Simulation summary

We ran rev-vdW-DF2 on solid Re(C5H4I)(CO)3 (C5H4I has SMILES Ic1cc[cH-]c1) (molecular crystal, space group P212121, 4 formula units per primitive cell) (remark: this method missed its lab check on differences between like compounds; melting and decomposition are ignored; this method overstates metal-organics' vapor pressures, on average over tenfold; a very soft mode may overstate the entropy and pressure; this functional's sublimation energies depend on the pseudopotentials) and found that its log10 of the vapor pressure in Pa at 25 °C is -0.6, its log10 of the vapor pressure in Pa at 75 °C is 1.8, its log10 of the vapor pressure in Pa at 125 °C is 3.5 and its temperature giving 1 Torr saturation vapor pressure over the solid is 357 K.
When solid Re(C10H8N)(CO)3 (C10H8N has SMILES C1=C[N-]C(=C2C=CC=C2)C=C1) (molecular solid, space group: P21/c, formula units per primitive cell: 4) is calculated with r²SCAN+rVV10//rev-vdW-DF2 (remark: the same calculation in rev-vdW-DF2 missed its lab check on differences between like compounds; melting and decomposition are ignored; a very soft mode may overstate the entropy and pressure), the log10 of the vapor pressure in Pa at 25 °C is -4.2, the log10 of the vapor pressure in Pa at 50 °C is -2.5, the log10 of the vapor pressure in Pa at 100 °C is 0.2, the log10 of the vapor pressure in Pa at 150 °C is 2.2 and the temperature giving 1 Torr saturation vapor pressure over the solid is 420 K.
When solid Re(Me)4O (molecular solid, space group: C2/c, formula units per primitive cell: 2) is calculated with rev-vdW-DF2 (remark: this method missed its lab check on differences between like compounds; melting and decomposition are ignored; this method overstates metal-organics' vapor pressures, on average over tenfold; this functional's sublimation energies depend on the pseudopotentials), the log10 of the vapor pressure in Pa at -50 °C is -1.1, the log10 of the vapor pressure in Pa at 0 °C is 1.8, the log10 of the vapor pressure in Pa at 25 °C is 2.9, the log10 of the vapor pressure in Pa at 50 °C is 3.8 and the temperature giving 1 Torr saturation vapor pressure over the solid is 279 K.
We ran r²SCAN+rVV10//rev-vdW-DF2 on solid Hf(C11H19O2)4 (C11H19O2 has SMILES CC(C)C(=O)C=C([O-])CC(C)(C)C) (molecular crystal, space group C2/c, 2 formula units per primitive cell) (remark: the same calculation in rev-vdW-DF2 missed its lab check on differences between like compounds; melting and decomposition are ignored; a very soft mode may overstate the entropy and pressure) and found that its log10 of the vapor pressure in Pa at 200 °C is -0.7 and its log10 of the vapor pressure in Pa at 250 °C is 1.4.
We ran rev-vdW-DF2 on solid Cr(C9H10S)(CO)3 (C9H10S has SMILES CC1SCc2ccccc21) (molecular solid, SG P21, 2 f.u./primitive cell) (remark: this method missed its lab check on differences between like compounds; melting and decomposition are ignored; this method overstates metal-organics' vapor pressures, on average over tenfold; this functional's sublimation energies depend on the pseudopotentials) and found that its log10 of the vapor pressure in Pa at 25 °C is -3.4, its log10 of the vapor pressure in Pa at 100 °C is 0.6, its log10 of the vapor pressure in Pa at 150 °C is 2.4, its log10 of the vapor pressure in Pa at 200 °C is 3.9 and its temperature giving 1 Torr saturation vapor pressure over the solid is 414 K.
When solid Al2(NMe2)4(Me)2 (molecular crystal, space group P21/c, 4 formula units per primitive cell, hypothetical packing copied from the Ga analogue, an ordered model of a disordered crystal) is calculated with r²SCAN-D4//rev-vdW-DF2 (remark: the same calculation in rev-vdW-DF2 missed its lab check on differences between like compounds; melting and decomposition are ignored; this method overstates metal-organics' vapor pressures, on average over tenfold), the log10 of the vapor pressure in Pa at 25 °C is -0.2, the log10 of the vapor pressure in Pa at 50 °C is 1.1, the log10 of the vapor pressure in Pa at 100 °C is 3.1, the log10 of the vapor pressure in Pa at 150 °C is 4.6 and the temperature giving 1 Torr saturation vapor pressure over the solid is 347 K.
We ran r²SCAN-D4//rev-vdW-DF2 on solid Zr2(C6H15NSi)2(NMe2)4 (C6H15NSi has SMILES CC(C)(C)[Si](C)(C)[N-2]) (molecular solid, space group: P21/c, formula units per primitive cell: 2) (remark: the same calculation in rev-vdW-DF2 missed its lab check on differences between like compounds; melting and decomposition are ignored; this method overstates metal-organics' vapor pressures, on average over tenfold) and found that its log10 of the vapor pressure in Pa at 125 °C is 2.6, its log10 of the vapor pressure in Pa at 175 °C is 4.6 and its log10 of the vapor pressure in Pa at 225 °C is 6.1.
When solid Cr(tBu-amd)2(C4H6N3) (C4H6N3 has SMILES Cc1n[n-]c(C)n1) (molecular solid, space group: C2/c, formula units per primitive cell: 2) is calculated with r²SCAN-D4//rev-vdW-DF2 (remark: the same calculation in rev-vdW-DF2 missed its lab check on differences between like compounds; melting and decomposition are ignored; this method overstates metal-organics' vapor pressures, on average over tenfold), the log10 of the vapor pressure in Pa at 25 °C is -3.5, the log10 of the vapor pressure in Pa at 150 °C is 3.0, the log10 of the vapor pressure in Pa at 200 °C is 4.6, the log10 of the vapor pressure in Pa at 250 °C is 5.9 and the temperature giving 1 Torr saturation vapor pressure over the solid is 401 K.
We ran PBE0-D4//rev-vdW-DF2 on solid CdBr2 (layered structure, space group P63mc, 2 formula units per primitive cell) (remark: the same calculation in rev-vdW-DF2 missed its lab check on differences between like compounds; melting and decomposition are ignored) and found that its log10 of the vapor pressure in Pa at 25 °C is -15.6, its log10 of the vapor pressure in Pa at 350 °C is -0.4, its log10 of the vapor pressure in Pa at 400 °C is 0.6, its log10 of the vapor pressure in Pa at 450 °C is 1.5 and its temperature giving 1 Torr saturation vapor pressure over the solid is 764 K.
When solid Ir(C5Me5)(cod) (molecular crystal, SG P21/c, 4 f.u./primitive cell, hypothetical packing modeled on the Co analog) is calculated with r²SCAN+rVV10//rev-vdW-DF2 (remark: the same calculation in rev-vdW-DF2 missed its lab check on differences between like compounds; melting and decomposition are ignored), the log10 of the vapor pressure in Pa at 25 °C is -3.3, the log10 of the vapor pressure in Pa at 75 °C is -0.4, the log10 of the vapor pressure in Pa at 125 °C is 1.7, the log10 of the vapor pressure in Pa at 175 °C is 3.3 and the temperature giving 1 Torr saturation vapor pressure over the solid is 411 K.
When solid Mn(C11H12N)(CO)3 (molecular crystal, space group P-1, 2 formula units per primitive cell) is calculated with PBE0-D4//rev-vdW-DF2 (remark: the same calculation in rev-vdW-DF2 missed its lab check on differences between like compounds; melting and decomposition are ignored; this method overstates metal-organics' vapor pressures, on average over tenfold), the log10 of the vapor pressure in Pa at 25 °C is -0.1, the log10 of the vapor pressure in Pa at 75 °C is 2.3, the log10 of the vapor pressure in Pa at 125 °C is 4.1, the log10 of the vapor pressure in Pa at 175 °C is 5.5 and the temperature giving 1 Torr saturation vapor pressure over the solid is 343 K.
We ran PBE0-D4//rev-vdW-DF2 on solid Ti(C6H10NO2)2(OtBu)2 (C6H10NO2 has SMILES CC([O-])=CC(=O)N(C)C) (molecular solid, space group: C2/c, formula units per primitive cell: 2) (remark: the same calculation in rev-vdW-DF2 missed its lab check on differences between like compounds; melting and decomposition are ignored; this method overstates metal-organics' vapor pressures, on average over tenfold) and found that its log10 of the vapor pressure in Pa at 25 °C is -1.6, its log10 of the vapor pressure in Pa at 100 °C is 2.8, its log10 of the vapor pressure in Pa at 150 °C is 4.9, its log10 of the vapor pressure in Pa at 200 °C is 6.5 and its temperature giving 1 Torr saturation vapor pressure over the solid is 359 K.
We ran r²SCAN-D4//rev-vdW-DF2 on Yb2(C5H5)4(NH2)2(cr) (molecular crystal, space group I222) (remark: the same calculation in rev-vdW-DF2 missed its lab check on differences between like compounds; melting and decomposition are ignored; this method overstates metal-organics' vapor pressures, on average over tenfold) and found that its log10 of the vapor pressure in Pa at 25 °C is -6.1, its log10 of the vapor pressure in Pa at 200 °C is 2.2, its log10 of the vapor pressure in Pa at 250 °C is 3.5, its log10 of the vapor pressure in Pa at 300 °C is 4.6 and its temperature giving 1 Torr saturation vapor pressure over the solid is 471 K.
We ran r²SCAN-D4//rev-vdW-DF2 on solid Os(C8H10O)(acac)2 (C8H10O has SMILES C1=CC2CC=CC(C1)O2) (molecular crystal, SG P-1, 2 f.u./primitive cell, hypothetical packing modeled on the Ru analog) (remark: the same calculation in rev-vdW-DF2 missed its lab check on differences between like compounds; melting and decomposition are ignored; this method overstates metal-organics' vapor pressures, on average over tenfold) and found that its log10 of the vapor pressure in Pa at 25 °C is -4.1, its log10 of the vapor pressure in Pa at 125 °C is 1.5, its log10 of the vapor pressure in Pa at 175 °C is 3.4, its log10 of the vapor pressure in Pa at 225 °C is 4.8 and its temperature giving 1 Torr saturation vapor pressure over the solid is 413 K.
We ran r²SCAN+rVV10//rev-vdW-DF2 on solid Cr(tmeda)(BH4)2 (molecular solid, space group: C2/c, formula units per primitive cell: 2) (remark: the same calculation in rev-vdW-DF2 missed its lab check on differences between like compounds; melting and decomposition are ignored) and found that its log10 of the vapor pressure in Pa at 25 °C is -10.9, its log10 of the vapor pressure in Pa at 250 °C is 0.5, its log10 of the vapor pressure in Pa at 300 °C is 1.8, its log10 of the vapor pressure in Pa at 350 °C is 2.9 and its temperature giving 1 Torr saturation vapor pressure over the solid is 586 K.